compound  symmetry  case  theory  remark  result
NbCl5 adsorbed at the bare (110) facet of RuAl  -  adsorbed as the whole molecule, 1.00 per square nanometre  rev-vdW-DF2  the same calculation in r2SCAN+rVV10 missed its lab check; at best metastable, as a reacted form is lower in r2SCAN+rVV10  adsorption energy (negative if bound) -3.56 eV
4H-SiC  -  O-vacancy pair (O_C–Va_Si), 4H structure, spin-1 center with net charge 0, h site of the C sublattice and k site of the Si sublattice, roughly Cs symmetry  DD-PBE0 on HSE06 geometries  such values missed their lab check; not corrected for spin contamination  zero-field splitting D (spin-spin part only) 1724 MHz; size of the zero-field splitting E (spin-spin part only) 244 MHz
amorphous In-Zn oxide (In:Zn = 1:3)  -  In atom (bonded to 5 O and 1 H; to 6 O without the defect; 1.80 Å from the defect) at an O vacancy holding two H (charge 0; as two H on metals; the missing O was bonded to 3 In and 1 Zn; nearest metals In at 2.1 Å, Zn at 2.1 Å, In at 2.2 Å, In at 2.6 Å and Zn at 2.9 Å)  HSE06 on r²SCAN geometries  such values missed their lab check, which had only other elements; a learned potential made the glass  quadrupole coupling C_Q of ¹¹⁵In -322 MHz
dissociation step *CNH → *NH + *C on the (100) facet of HfN terminated by both Hf and N  -  -  RPBE//rev-vdW-DF2  the program warned about an electronic state; the barrier may be too low, as DFT didn't follow the whole path  activation barrier from the adsorbed reactant 1.42 eV
reaction Mo((CH3)3CN)2(N(CH3)2)(NH2)* → Mo((CH3)3CN)2(N(CH3)2)* + NH2* on Mo/N-terminated β-Mo2N(001)  -  -  RPBE//rev-vdW-DF2  the program warned about an electronic state  activation barrier from the adsorbed reactant 0.88 eV
Si(CH3)3(N(C(CH3)(NCH(CH3)2))(CH(CH3)2)) adsorbed on Co(0001)  -  -  RPBE//rev-vdW-DF2  the same calculation in rev-vdW-DF2 missed its lab check  adsorption energy (negative if bound) 0.75 eV; formation energy (against CH4(g), NH3(g), SiH4(g) and H2(g)) 10.41 eV
180° ferroelectric domain wall parallel to (010) in the polar orthorhombic (Pca2_1) phase of Hf0.929Ce0.071O2  -  tetragonal component switched, polar layers matched across the boundary, locally orthorhombic Pbca, one sample of random alloy disorder on 168 sites  LDA on r²SCAN+rVV10 geometries  not checked against measurements  wall energy -43 mJ/m²; mean barrier for the wall to move one step, held flat (with oxygen crossing the cation plane) 280 mJ/m²
diffusion of the Sc self-interstitial along the Σ5 (210)[001] symmetric tilt grain boundary in L12 Al3Sc  -  -  DFT (r2SCAN)  not checked against measurements; the defect's lowest form includes an antisite, and might come apart; a path might leave an antisite behind; may depend on the cell's width  migration barrier (along [1-20]) 2.66 eV; migration barrier in the easiest direction minus the bulk's 1.14 eV; migration barrier in the easiest direction minus the bulk's, plus the segregation energy -2.45 eV
cubic ZrN  Fm-3m, cubic  vacancy-mediated Ag diffusion, substitutional on the Zr site, paired with V_Zr  DFT (r2SCAN)  -  Bader charge of Ag (at the transition state) 0.35 e; magnetic moment of Ag (at the transition state) 0.0 μB; relaxation volume (at the transition state) 5.8 Å³; shortest Ag-N distance (at the transition state) 2.20 Å; shortest Ag-Zr distance (at the transition state) 2.69 Å
one Co atom on free-standing pristine graphene  -  where it lands  r²SCAN+rVV10  -  Bader charge of Co 0.26 e; Hirshfeld moment of Co 2.85 μB; net spin moment 2.99 μB; shortest Co-C distance 2.28 Å
Ge  -  vacancy-F pair (Va_Ge–F_i), at the measured lattice, charge -2, spin 1/2, about C1 symmetry, nucleus: Ge with 4 Ge at 2.46 to 2.54 Å, 5.61 Å from the atom with the most spin  DD-PBE0 on HSE06 geometries  probably depends on the cell's size; sensitive to the k-mesh  net spin on the atom (in its Voronoi cell) 0.057 electrons
non-crystalline In–Ga–Zn oxide with [In]:[Ga]:[Zn] = 1:3:2  -  O atom (bonded to 1 In and 2 Ga; 2.45 Å from the defect) at an O vacancy holding two H (charge +2; as one H on metal and a hydroxyl; the missing O was bonded to 2 In and 1 Ga; nearest metals Ga at 1.9 Å, In at 2.1 Å, In at 2.2 Å, Ga at 3.2 Å and Ga at 3.2 Å)  HSE06 on r²SCAN geometries  such values missed their lab check; a learned potential made the glass  quadrupole coupling C_Q of ¹⁷O 5.98 MHz
zinc-blende ZnS  F-43m  P on S's site, in its lowest form at each charge  DD-r²SCAN  not checked against measurements  isotropic principal value of the elastic dipole (positive if it expands the crystal) (charge -1, Fermi level at the valence band top) 0.9 eV
elementary step MoO(OH)I2* + H* → MoOI2* + H2O* on Mo(111)  -  -  r²SCAN+rVV10//rev-vdW-DF2  this method puts whole depositions too far uphill; a bond is so stretched that an adsorbate may be little more than its pieces  reaction energy (each species adsorbed separately) 1.31 eV
melt-quenched amorphous InGaZnO4 (quench rate 270 K/ps)  -  O atom (bonded to 1 In and 2 Ga; 2.99 Å from the defect) at an O vacancy (charge 0; the missing O was bonded to 1 In, 2 Ga and 1 Zn; nearest metals In at 1.2 Å, Ga at 1.7 Å, Ga at 2.3 Å, Zn at 2.6 Å and In at 3.6 Å)  DFT (r2SCAN)  not checked against measurements; a learned potential made the glass; with the core hole its sign may differ  initial-state O 1s binding-energy shift (relative to its element's mean in the defect-free film) -0.36 eV; initial-state O 1s binding-energy shift (relative to the same atom without the defect) 0.09 eV
gas-phase dissociative electron attachment e⁻ + YCl3(OMe2) → YCl2(OMe2) + Cl⁻  -  -  ωB97M-V//ωB97X-D3(BJ)  not checked against measurements  thermochemical threshold energy at 0 K 2.10 eV
gaseous BMe(OMe)2  -  name: dimethoxy(methyl)borane  ωB97M-V//ωB97X-D3(BJ)  not checked against measurements  vertical ionization energy 10.47 eV; adiabatic ionization energy 9.93 eV
CoCp(CO)2 adsorbed on bare monoclinic ZrO2(-111)  -  coverage 0.75 per nm², intact  r²SCAN+rVV10  -  deformation energy of the surface 1.77 eV; deformation energy of the adsorbate 2.13 eV; interaction energy of the deformed adsorbate and surface -5.43 eV; nonlocal dispersion term of the adsorption energy -0.64 eV
isolated Ge⁰–Hg⁰ atom pair  -  lowest-energy electronic solution found, vs. two non-interacting atoms  scalar-relativistic Hartree-Fock  not checked against measurements  interaction energy (2.4 Å apart) 0.375 eV
the gas-phase addition MoO2Cl2 + BH3 → MoH(O)(BH2O)Cl2  -  -  transition-state theory with Eckart tunneling on PBE0-D3(BJ)//ωB97X-D3(BJ)  not checked against measurements; in ωB97M-V at 300 °C it's limited by collisions, so only an upper bound; overstated, as the saddle lies below the reactants; may be far slower at low pressure  log10 of the rate constant in cm³ molecule⁻¹ s⁻¹ (100 °C, high-pressure limit) -9.2; log10 of the rate constant in cm³ molecule⁻¹ s⁻¹ (200 °C, high-pressure limit) -9.2; log10 of the rate constant in cm³ molecule⁻¹ s⁻¹ (300 °C, high-pressure limit) -9.1; log10 of the rate constant in cm³ molecule⁻¹ s⁻¹ (400 °C, high-pressure limit) -9.2
gas-phase dissociative attachment (e + AlH3(NH3) → H + AlH2(NH3)⁻, anion made up of weakly associated fragments)  -  -  r²SCAN-D4//ωB97X-D3(BJ)  not checked against measurements  thermochemical threshold energy at 0 K 3.40 eV
one Li atom on suspended single-layer 1H-MoSe2 with a vacancy cluster of one Mo plus its six nearest-neighbour Se atoms  -  as adsorbed, periodic sheet model with 74 atoms  r²SCAN+rVV10  -  highest filled level relative to the vacuum (on the atom's side) -5.37 eV; lowest empty level relative to the vacuum (on the atom's side) -5.18 eV
Al adatom on Al-terminated D023 Al3Zr(101)  -  non-reconstructed surface, lowest-γ termination  RPBE  not checked against measurements  effective formation energy (against the bulk, stoichiometric crystal at 300 °C) 0.61 eV
amorphous SiO2 film surface with an areal OH density of 4.1/nm²  -  trimethoxy(propyl)silane adsorbed, 1.45 nm² supercell, gas pressure 10 Pa  transition-state theory on optB88-vdW//r²SCAN+rVV10  not checked against measurements; one patch of a glass that a learned potential made; the slab has a lower form  log10 of the equilibrium fractional coverage by the intact molecule, ignoring reactions (250 °C) -0.9